DFT-PBEsol predicts that CsVN₂ (Fd3̄m) (under uniaxial strain of -0.5% in the [110] direction) has an energy relative to the unstrained cell of 0.194 meV/atom and a uniaxial stress, positive in tension of -0.627 GPa.
DFT-PBEsol predicts that Pd2Si5GeP4 (P1) (-4.5% uniaxial strain along [010], other dimensions held) has an energy relative to the unstrained cell of 26.13 meV/atom and a uniaxial stress, positive in tension of -11.32 GPa.
DFT-PBEsol gives Fe5RuPd4 (Cmmm) (-3% biaxial strain in the (100) plane, other dimensions held) (remark: doubtful) an energy relative to the unstrained cell of 36.26 meV/atom.
PET-OMat-S (machine-learned potential) gives CrVZrN3 (P3m1) (+1.5% biaxial strain in the (0001) plane, other dimensions held) an energy relative to the unstrained cell of 6.208 meV/atom and a mean in-plane stress, positive in tension of 6.306 GPa.
EAM (force field) gives L12 AuCu₃ (Pm3̄m) (+2.4% [001]/[110] shear strain) an energy relative to the unstrained cell of 1.826 meV/atom and a shear stress of 1.877 GPa.
PET-MAD-S 1.6 (machine-learned potential) gives ordered Hf₀.₅Ti₀.₅GeO₄ (I4̄) (biaxial ε_∥ = -1.6%, (001) plane) an energy relative to the unstrained cell of 8.223 meV/atom and a mean in-plane stress, positive in tension of -8.452 GPa.
PET-MAD-S 1.6 (machine-learned potential) gives Cd₃In₂Al (Cmmm) (biaxial ε_∥ = -1.2%, (001) plane) an energy relative to the unstrained cell of 0.857 meV/atom and a mean in-plane stress, positive in tension of -0.502 GPa.
SevenNet-0 (machine-learned potential) predicts that Rh3Co13 (Cmm2) (+2% biaxial strain in the (010) plane) has an energy relative to the unstrained cell of 9.526 meV/atom and a mean in-plane stress, positive in tension of 6.472 GPa.
DFT-PBEsol gives K2NaTa3O9 (P-3m1) (-0.8% biaxial strain in the (0001) plane) an energy relative to the unstrained cell of 1.974 meV/atom and a mean in-plane stress, positive in tension of -2.826 GPa.
DFT-PBEsol gives stannite Cu₂CdSnSe₄ (under uniaxial strain of -2% in the [100] direction) an energy relative to the unstrained cell of 1.045 meV/atom and a uniaxial stress, positive in tension of -0.665 GPa.
PET-MAD-S 1.6 (machine-learned potential) gives NiPd7B4 (Cm) (-0.8% uniaxial strain along [001]) an energy relative to the unstrained cell of 0.474 meV/atom and a uniaxial stress, positive in tension of -1.527 GPa.
PET-OMAD-S (machine-learned potential) predicts that Ag₂HgSiS₃Te (Cm) (biaxial ε_∥ = -1%, (010) plane) has an energy relative to the unstrained cell of 1.221 meV/atom and a mean in-plane stress, positive in tension of -0.852 GPa.
SG4 gives In₂Al₄P₃Sb₃ (P3m1) (biaxial ε_∥ = -3%, (0001) plane) an energy relative to the unstrained cell of 17.99 meV/atom and a mean in-plane stress, positive in tension of -3.820 GPa.
PET-OMat-S (machine-learned potential) gives HfPd₈ (I4/mmm) (under uniaxial strain of +2% in the [001] direction) an energy relative to the unstrained cell of 1.546 meV/atom and a uniaxial stress, positive in tension of 1.636 GPa.
DFT-PBEsol gives In₂TiF₆ (P3̄m1) (under uniaxial strain of +1.6% in the [11̄00] direction) an energy relative to the unstrained cell of -0.136 meV/atom and a uniaxial stress, positive in tension of -0.110 GPa.
GFN1-xTB (tight binding) predicts that Ga6AsP5 (C222) (-0.8% uniaxial strain along [010]) has an energy relative to the unstrained cell of 0.312 meV/atom and a uniaxial stress, positive in tension of -0.547 GPa.